DFT results

intermetallic Co5PtAl6 (Cmmm, orthorhombic), neutral point defect Al_Co (site 3 of 3), 36-atom simulation cell
functional: DFT-PBEsol
average outward movement of the atoms coordinating the defect site: 0.103 Å
largest displacement of a host atom: 0.119 Å

Co6BSn2 (Fm-3m, cubic)
functional: DFT-PBEsol
remark: without LO-TO splitting
top zone-centre optical mode: 680 cm-1

magnesium nickel antimonide MgNi2Sb (Fm-3m, cubic), point defect Pb_Sb, sublattice concentration 1/8
functional: DFT-PBEsol
N(E) within ~0.4 eV of E_F: 0.463 states/eV per atom

Cu2ZnSiSe4 (Pmn21), Au substituting for Cu, 1 in 8
functional: DFT-PBEsol
calculated largest gap near E_F: 0.379 eV
calculated E_gap (HOMO-LUMO): 0.379 eV
lab value: undoped Cu2ZnSiSe4 (wurtz-stannite, Pmn21): band gap = 2.2 eV (300 K, indirect)

PtAs2 (platinum diarsenide) (Pa-3, cubic)
functional: DFT-r2SCAN
calculated energy gap: 0.42 eV
lab value: band gap = 0.5 eV (polycrystal, thermal gap, approximate, sintered sample, resistivity vs temperature)

Bi3SeS3 (P21/m), (010) surface, 7.7 Å film
functional: DFT-PBEsol
E_surf: 0.27 J/m2

palladium indium bismuth telluride Pd7InBi2Te2 (I4/mmm, tetragonal)
functional: BEEF-vdW
N(E) within ~0.4 eV of E_F: 0.419 states/eV per atom

Hf4O3N2 (C2/m, monoclinic)
functional: DFT-PBEsol
V/N: 11.9 Å³/atom

ordered CaMg0.5Zn1.5 (P63/mmc, hexagonal), point defect Ag_Mg, sublattice concentration 1/6
functional: DFT-r2SCAN
ΔE_sub: -0.30 eV

iron germanide Fe5Ge3 (Im-3m, cubic)
functional: DFT-r2SCAN
remark: doubtful
highest Gamma-point phonon wavenumber of the calculated cell: 264.2 cm-1
orbital moment m_orb of the most strongly magnetic element: 0.064 μ_B

intermetallic Rh6PtGa (C2/m, monoclinic), neutral point defect V_Ga, 32-atom simulation cell
functional: DFT-r2SCAN
average outward movement of the atoms coordinating the defect site: -0.038 Å
largest displacement of a host atom: 0.052 Å

(001) intermetallic Mn2Fe surface (C2/m, monoclinic), 11.2 Å thick film
functional: SevenNet-0 (machine-learned potential)
E_surf: 2.09 J/m2

β-cristobalite-type GeO2 (I-42d), (110) surface, 7.2 Å film
functional: DFT-PBEsol
electron affinity χ: 5.93 eV

intermetallic Mn3Fe3Co (R3m, rhombohedral)
functional: MEAM (force field)
remark: not the ground state
elastic stiffness c44: 35.51 GPa
VRH Poisson's ratio: 0.370
polycrystalline longitudinal sound velocity: 5.349 km s⁻¹
transverse acoustic velocity v_T in polycrystalline form: 2.426 km s⁻¹
Debye temperature from elastic constants: 356.4 K

A15 Mo3Si (Pm-3n), Ir substituting for Mo, 1 in 24
functional: DFT-HSE06
N(E) within ~0.4 eV of E_F: 0.412 states/eV per atom

barium silver gallium germanide BaAg2GaGe (P4/nmm, tetragonal), (100) surface, 6.8 Å thick film
functional: r2SCAN+SOC
remark: doubtful
N(E) within ~0.2 eV of E_F: 0.581 states/eV per atom

intermetallic Y2ScNiZn2 (P2/m, monoclinic)
functional: HISS
calculated energy gap: 0.00 eV

NaZnSeH (R-3m, rhombohedral), neutral point defect Na_Zn, 32-site supercell, all Δμ = 0 relative to the elemental phases
functional: vdW-DF
remark: doubtful: it includes the strain energy of another functional's geometry
defect formation enthalpy ΔH_f: 1.29 eV

YAu4Ag2 (I4/mmm)
functional: DFT-r2SCAN
cell parameter a: 7.114 Å
c lattice constant: 5.359 Å
theoretical density: 13.38 g cm⁻³
avg. NN distance r_NN: 2.807 Å
average distance from Y to its 12 nearest neighbors: 3.238 Å

HfNiP (Pnma), (010) surface, 3.7 Å film
functional: DFT-PBEsol
E_surf: 2.32 J/m2

intermetallic ScFe5Ga7 (Cm, monoclinic)
functional: DFT-r2SCAN
N(E) within ~0.4 eV of E_F: 0.428 states/eV per atom
spin polarization near E_F: -17.20 %
largest on-site spin moment: 2.705 μ_B

(100) intermetallic RuRh2Pt surface (I-4m2, tetragonal), 3.8 Å thick film
functional: TM
electron work function: 5.32 eV

(110) intermetallic Sr4GaBi surface (C2/c, monoclinic), 15.1 Å thick film
functional: DFT-HSE06
calculated energy gap: 0.00 eV

PtGeSb (P21/c, monoclinic)
functional: DFT-PBEsol
smallest interatomic separation: 2.480 Å

NiCN2 (Cmcm), neutral C-on-Ni antisite, 32-atom cell
functional: DFT-HSE06
remark: doubtful: the run may have ended in a false, metastable or unconverged electronic or spin state
calculated largest gap near E_F: 1.663 eV
calculated E_gap (HOMO-LUMO): 1.663 eV
net magnetic moment of the simulation cell (spin only): 0.000 μ_B

Ru2ZnAl3 (P4/mmm), Li substituting for Zn, 1 in 4
functional: DFT-PBEsol
remark: doubtful
N(E) within ~0.4 eV of E_F: 0.358 states/eV per atom

intermetallic BaAgGa6 (P4/mmm, tetragonal), neutral point defect V_Ag, 32-site supercell, all Δμ = 0 relative to the elemental phases
functional: DFT-PBEsol
defect formation enthalpy ΔH_f: 0.69 eV

potassium copper sulfide KCuS (Pnma, orthorhombic), (001) surface, 6.2 Å thick film
functional: HISS
calculated energy gap: 3.34 eV

cubic lanthanum oxide, point defect Nb_La (site 1 of 2), sublattice concentration 1/16
functional: DFT-r2SCAN
remark: doubtful: the moment doesn't fit the electron count, so bands are partly filled on this k-mesh
net magnetic moment of the simulation cell (spin only): 1.035 μ_B
largest on-site spin moment: 0.537 μ_B

Ir3Se2Te4 (C2/m, monoclinic)
functional: DFT-HSE06
remark: doubtful: it includes the strain energy of another functional's geometry
heat of formation: -0.46 eV per atom

beta-cristobalite silica (I-42d, tetragonal), point defect Br_O, sublattice concentration 1/16
functional: DFT (LDA)
calculated largest gap near E_F: 3.283 eV
calculated E_gap (HOMO-LUMO): 0.337 eV
lab value: undoped SiO2 (amorphous, fused silica): band gap = 9.0 eV (298 K)

intermetallic Sr3MgIn2, slab model of the (110) surface, slab thickness of about 9 Å
functional: DFT-r2SCAN
N(E) within ~0.2 eV of E_F: 0.935 states/eV per atom